Calculated properties

Compound & Case & Theory & Remark & Result \\
\hline
wurtzite AlN with 25% Zn and 25% Ti on the cation sublattice & 0 GPa, Al24Zn12Ti12N48 quasirandom supercell, single configuration, one polar domain & DFT (LDA) & not checked against measurements & elastic stiffness constant C11 311 GPa; elastic stiffness constant C12 149 GPa; elastic stiffness constant C13 136 GPa; elastic stiffness constant C33 258 GPa; elastic stiffness constant C44 82 GPa \\
wurtzite GaN with 25% Zn and 25% Zr on the cation sublattice & 0 GPa, Ga24Zn12Zr12N48 quasirandom supercell, single configuration, one polar domain & DFT (LDA) & not checked against measurements & elastic stiffness constant C11 269 GPa; elastic stiffness constant C12 143 GPa; elastic stiffness constant C13 124 GPa; elastic stiffness constant C33 197 GPa; elastic stiffness constant C44 69 GPa \\
polar orthorhombic (Pca21) Hf0.5Zr0.5O2 with Mg on 3.12% of the cation sites and compensating vacancies on 1.56% of the O sites & (111) film at -3% biaxial strain, one quasi-random Zr16Hf15MgO63 cell, single domain, axis 1 the long one and 3 along the polarization as counted from fluorite & DFT (PBEsol) & not checked against measurements & elastic stiffness constant C11 419 GPa; elastic stiffness constant C22 399 GPa; elastic stiffness constant C33 378 GPa; elastic stiffness constant C23 139 GPa; elastic stiffness constant C13 145 GPa; elastic stiffness constant C12 182 GPa \\
HfO2 in the polar orthorhombic Pca2_1 structure doped with Si at 6.25% of cation sites and containing uncompensated O vacancies at 1.56% of O sites & cell and ions relaxed to zero stress, single Hf30Si2O63 SQS cell, single-domain state, 1 along the long axis, 3 along P measured from the fluorite phase & r²SCAN+rVV10 & not checked against measurements & elastic stiffness constant C11 337 GPa; elastic stiffness constant C22 392 GPa; elastic stiffness constant C33 385 GPa; elastic stiffness constant C23 137 GPa; elastic stiffness constant C13 100 GPa; elastic stiffness constant C12 135 GPa \\
wurtzite AlN containing 33.3 at.% scandium relative to total cations & (0001)-oriented film at -2% biaxial strain, single Al32Sc16N48 special quasirandom structure, monodomain & DFT (LDA) & not checked against measurements & elastic stiffness constant C11 325 GPa; elastic stiffness constant C12 169 GPa; elastic stiffness constant C13 145 GPa; elastic stiffness constant C33 246 GPa; elastic stiffness constant C44 85 GPa \\
polar orthorhombic (Pca21) ZrO2 with Sc on 6.25% of the cation sites and compensating vacancies on 1.56% of the O sites & (001) film at +3% biaxial strain, one quasi-random Zr30Sc2O63 cell, single domain, axis 1 the long one and 3 along the polarization as counted from fluorite & DFT (LDA) & not checked against measurements & elastic stiffness constant C11 239 GPa; elastic stiffness constant C22 340 GPa; elastic stiffness constant C33 323 GPa; elastic stiffness constant C23 104 GPa; elastic stiffness constant C13 76 GPa; elastic stiffness constant C12 65 GPa \\
wurtzite Al0.75Sc0.25N containing 8.33 at.% boron relative to total cations & 0 GPa, Al32Sc12B4N48 quasirandom supercell, single configuration, one polar domain & DFT (PBEsol) & not checked against measurements & elastic stiffness constant C11 284 GPa; elastic stiffness constant C12 135 GPa; elastic stiffness constant C13 119 GPa; elastic stiffness constant C33 220 GPa; elastic stiffness constant C44 94 GPa \\
polar Pca2₁ phase of Hf0.5Zr0.5O2 with 3.12 cat.% Sr and compensating vacancies on 1.56% of O sites & coherently strained (111) film, +1% biaxial, disorder represented by one Zr16Hf15SrO63 quasirandom cell, single ferroelectric domain, 1-axis long, 3-axis parallel to the fluorite-referenced polarization & DFT (PBEsol) & not checked against measurements & elastic stiffness constant C11 332 GPa; elastic stiffness constant C22 358 GPa; elastic stiffness constant C33 357 GPa; elastic stiffness constant C23 117 GPa; elastic stiffness constant C13 102 GPa; elastic stiffness constant C12 128 GPa \\
wurtzite AlN with 16.7% Zn and 16.7% Hf on the cation sublattice & (0001)-oriented film at 0% biaxial strain, single Al32Zn8Hf8N48 special quasirandom structure, monodomain & r²SCAN+rVV10 & not checked against measurements & elastic stiffness constant C11 321 GPa; elastic stiffness constant C12 144 GPa; elastic stiffness constant C13 124 GPa; elastic stiffness constant C33 266 GPa; elastic stiffness constant C44 95 GPa \\
polar Pca2₁ phase of Hf0.5Zr0.5O2 with 3.12 cat.% Ca and compensating vacancies on 1.56% of O sites & coherently strained (111) film, -3% biaxial, disorder represented by one Zr16Hf15CaO63 quasirandom cell, single ferroelectric domain, 1-axis long, 3-axis parallel to the fluorite-referenced polarization & r²SCAN+rVV10 & not checked against measurements & elastic stiffness constant C11 434 GPa; elastic stiffness constant C22 405 GPa; elastic stiffness constant C33 382 GPa; elastic stiffness constant C23 135 GPa; elastic stiffness constant C13 149 GPa; elastic stiffness constant C12 186 GPa \\
wurtzite AlN with 16.7% Mg and 16.7% Zr on the cation sublattice & (0001)-oriented film at +1% biaxial strain, single Al32Mg8Zr8N48 special quasirandom structure, monodomain & DFT (LDA) & not checked against measurements & elastic stiffness constant C11 292 GPa; elastic stiffness constant C12 139 GPa; elastic stiffness constant C13 127 GPa; elastic stiffness constant C33 190 GPa; elastic stiffness constant C44 101 GPa \\
wurtzite Al0.75Sc0.25N containing 2.08 at.% yttrium relative to total cations & 0 GPa, Al35Sc12YN48 quasirandom supercell, single configuration, one polar domain & DFT (PBEsol) & not checked against measurements & elastic stiffness constant C11 304 GPa; elastic stiffness constant C12 144 GPa; elastic stiffness constant C13 128 GPa; elastic stiffness constant C33 221 GPa; elastic stiffness constant C44 95 GPa \\
Ce-alloyed polar Pca2₁ HfO2 with Ce on 6.25% of cation sites & coherently strained (001) film, -2% biaxial, disorder represented by one Hf30Ce2O64 quasirandom cell, single ferroelectric domain, 1-axis long, 3-axis parallel to the fluorite-referenced polarization & r²SCAN+rVV10 & not checked against measurements & elastic stiffness constant C11 463 GPa; elastic stiffness constant C22 417 GPa; elastic stiffness constant C33 431 GPa; elastic stiffness constant C23 158 GPa; elastic stiffness constant C13 149 GPa; elastic stiffness constant C12 204 GPa \\
polar orthorhombic (Pca21) ZrO2 with Se on 6.25% of the anion sites & cell and ions relaxed to zero stress, Zr32O60Se4 cell, single-domain state, 1 along the long axis, 3 along P measured from the fluorite phase & DFT (PBEsol) & not checked against measurements & elastic stiffness constant C11 345 GPa; elastic stiffness constant C22 341 GPa; elastic stiffness constant C33 272 GPa; elastic stiffness constant C23 108 GPa; elastic stiffness constant C13 104 GPa; elastic stiffness constant C12 139 GPa \\
wurtzite AlN with In on 12.5% of the cation sites and La on 12.5% of the cation sites & stress-free, one quasi-random Al36In6La6N48 cell, single domain & hybrid DFT (HSE06) & not checked against measurements & elastic stiffness constant C11 293 GPa; elastic stiffness constant C12 126 GPa; elastic stiffness constant C13 106 GPa; elastic stiffness constant C33 292 GPa; elastic stiffness constant C44 82 GPa \\
polar Pca2₁ phase of HfO2 with 6.25 cat.% Sc and compensating vacancies on 1.56% of O sites & coherently strained (111) film, +1% biaxial, disorder represented by one Hf30Sc2O63 quasirandom cell, single ferroelectric domain, 1-axis long, 3-axis parallel to the fluorite-referenced polarization & DFT (LDA) & not checked against measurements & elastic stiffness constant C11 390 GPa; elastic stiffness constant C22 399 GPa; elastic stiffness constant C33 399 GPa; elastic stiffness constant C23 133 GPa; elastic stiffness constant C13 121 GPa; elastic stiffness constant C12 153 GPa \\
polar Pca2₁ phase of Hf0.5Zr0.5O2 with 18.8 cat.% La and compensating vacancies on 4.69% of O sites & cell and ions relaxed to zero stress, single Hf13Zr13La6O61 SQS cell, single-domain state, 1 along the long axis, 3 along P measured from the fluorite phase & r²SCAN+rVV10 & not checked against measurements; the polar phase is strongly distorted & elastic stiffness constant C11 306 GPa; elastic stiffness constant C22 341 GPa; elastic stiffness constant C33 331 GPa; elastic stiffness constant C23 130 GPa; elastic stiffness constant C13 122 GPa; elastic stiffness constant C12 135 GPa \\
wurtzite Al0.67Sc0.33N with 2.08% Ca and 2.08% Hf on the cation sublattice & 0 GPa, Al30Sc16HfCaN48 quasirandom supercell, single configuration, one polar domain & hybrid DFT (HSE06) & not checked against measurements & elastic stiffness constant C11 303 GPa; elastic stiffness constant C12 148 GPa; elastic stiffness constant C13 133 GPa; elastic stiffness constant C33 198 GPa; elastic stiffness constant C44 103 GPa \\
yttrium- and cerium-doped Pca2_1 ZrO2 with the two dopants on 12.5% and 6.25% of the cation sites respectively and 3.12% of the O sites vacant for charge compensation & cell and ions relaxed to zero stress, single Zr26Y4Ce2O62 SQS cell, single-domain state, 1 along the long axis, 3 along P measured from the fluorite phase & r²SCAN+rVV10 & not checked against measurements; the polar phase is strongly distorted & elastic stiffness constant C11 325 GPa; elastic stiffness constant C22 386 GPa; elastic stiffness constant C33 373 GPa; elastic stiffness constant C23 126 GPa; elastic stiffness constant C13 100 GPa; elastic stiffness constant C12 122 GPa \\
wurtzite ZnO containing 25 at.% calcium relative to total cations & (0001)-oriented film at +1% biaxial strain, single Zn36Ca12O48 special quasirandom structure, monodomain & DFT (PBEsol) & not checked against measurements & elastic stiffness constant C11 167 GPa; elastic stiffness constant C12 107 GPa; elastic stiffness constant C13 94 GPa; elastic stiffness constant C33 125 GPa; elastic stiffness constant C44 36 GPa \\
w-AlN with 4.17% of the anion sites occupied by C and 4.17% by O & fully relaxed Al48C2N44O2 supercell, single-domain & DFT (PBEsol) & not checked against measurements & elastic stiffness constant C11 368 GPa; elastic stiffness constant C12 134 GPa; elastic stiffness constant C13 107 GPa; elastic stiffness constant C33 335 GPa; elastic stiffness constant C44 108 GPa \\
Hf0.5Zr0.5O2 in the polar orthorhombic Pca2_1 structure with W replacing 6.25% of the cations and 3.12% of the cation sites left empty for charge compensation & cell and ions relaxed to zero stress, single Zr15Hf14W2O64 SQS cell, single-domain state, 1 along the long axis, 3 along P measured from the fluorite phase & DFT (PBEsol) & not checked against measurements & elastic stiffness constant C11 323 GPa; elastic stiffness constant C22 345 GPa; elastic stiffness constant C33 332 GPa; elastic stiffness constant C23 114 GPa; elastic stiffness constant C13 94 GPa; elastic stiffness constant C12 128 GPa \\
wurtzite ZnO containing 66.7 at.% magnesium relative to total cations & 0 GPa, Mg32Zn16O48 quasirandom supercell, single configuration, one polar domain & DFT (PBEsol) & not checked against measurements & elastic stiffness constant C11 193 GPa; elastic stiffness constant C12 107 GPa; elastic stiffness constant C13 97 GPa; elastic stiffness constant C33 157 GPa; elastic stiffness constant C44 48 GPa \\
polar Pca2₁ phase of ZrO2 with 3.12 cat.% Zn and compensating vacancies on 1.56% of O sites & coherently strained (001) film, -2% biaxial, disorder represented by one Zr31ZnO63 quasirandom cell, single ferroelectric domain, 1-axis long, 3-axis parallel to the fluorite-referenced polarization & DFT (r2SCAN) & not checked against measurements & elastic stiffness constant C11 406 GPa; elastic stiffness constant C22 375 GPa; elastic stiffness constant C33 398 GPa; elastic stiffness constant C23 144 GPa; elastic stiffness constant C13 126 GPa; elastic stiffness constant C12 177 GPa \\
wurtzite GaN containing 16.7 at.% lutetium relative to total cations & (0001)-oriented film at +1% biaxial strain, single Ga40Lu8N48 special quasirandom structure, monodomain & DFT (LDA) & not checked against measurements & elastic stiffness constant C11 293 GPa; elastic stiffness constant C12 128 GPa; elastic stiffness constant C13 114 GPa; elastic stiffness constant C33 279 GPa; elastic stiffness constant C44 83 GPa \\
wurtzite AlN containing 6.25 at.% boron relative to total cations & 0 GPa, Al45B3N48 quasirandom supercell, single configuration, one polar domain & DFT (r2SCAN) & not checked against measurements & elastic stiffness constant C11 418 GPa; elastic stiffness constant C12 140 GPa; elastic stiffness constant C13 109 GPa; elastic stiffness constant C33 395 GPa; elastic stiffness constant C44 127 GPa \\
polar orthorhombic (Pca21) Hf0.5Zr0.5O2 with Y on 12.5% of the cation sites and Ta on 12.5% of the cation sites & cell and ions relaxed to zero stress, single Hf12Zr12Y4Ta4O64 SQS cell, single-domain state, 1 along the long axis, 3 along P measured from the fluorite phase & r²SCAN+rVV10 & not checked against measurements & elastic stiffness constant C11 356 GPa; elastic stiffness constant C22 385 GPa; elastic stiffness constant C33 366 GPa; elastic stiffness constant C23 125 GPa; elastic stiffness constant C13 104 GPa; elastic stiffness constant C12 140 GPa \\
polar Pca2₁ phase of Hf0.5Zr0.5O2 with 6.25 cat.% La and compensating vacancies on 1.56% of O sites & coherently strained (001) film, 0% biaxial, disorder represented by one Hf15Zr15La2O63 quasirandom cell, single ferroelectric domain, 1-axis long, 3-axis parallel to the fluorite-referenced polarization & r²SCAN+rVV10 & not checked against measurements & elastic stiffness constant C11 357 GPa; elastic stiffness constant C22 364 GPa; elastic stiffness constant C33 364 GPa; elastic stiffness constant C23 124 GPa; elastic stiffness constant C13 111 GPa; elastic stiffness constant C12 139 GPa \\
wurtzite ZnO with Mg on 41.7% of the cation sites & stress-free, one quasi-random Zn28Mg20O48 cell, single domain & r²SCAN+rVV10 & not checked against measurements & elastic stiffness constant C11 207 GPa; elastic stiffness constant C12 122 GPa; elastic stiffness constant C13 108 GPa; elastic stiffness constant C33 189 GPa; elastic stiffness constant C44 44 GPa \\
wurtzite AlN containing 16.7 at.% lanthanum relative to total cations & (0001)-oriented film at +3% biaxial strain, single Al40La8N48 special quasirandom structure, monodomain & DFT (LDA) & not checked against measurements & elastic stiffness constant C11 248 GPa; elastic stiffness constant C12 103 GPa; elastic stiffness constant C13 103 GPa; elastic stiffness constant C33 249 GPa; elastic stiffness constant C44 85 GPa \\
polar orthorhombic (Pca21) HfO2 with Mn on 6.25% of the cation sites and compensating vacancies on 3.12% of the O sites & stress-free, one quasi-random Hf30Mn2O62 cell, single domain, axis 1 the long one and 3 along the polarization as counted from fluorite & DFT (LDA) & not checked against measurements & elastic stiffness constant C11 385 GPa; elastic stiffness constant C22 379 GPa; elastic stiffness constant C33 384 GPa; elastic stiffness constant C23 133 GPa; elastic stiffness constant C13 127 GPa; elastic stiffness constant C12 155 GPa \\
wurtzite AlN with Si on 18.8% of the cation sites and compensating vacancies on 6.25% of the cation sites & stress-free, one quasi-random Al36Si9N48 cell, single domain & DFT (LDA) & not checked against measurements & elastic stiffness constant C11 367 GPa; elastic stiffness constant C12 130 GPa; elastic stiffness constant C13 103 GPa; elastic stiffness constant C33 334 GPa; elastic stiffness constant C44 108 GPa \\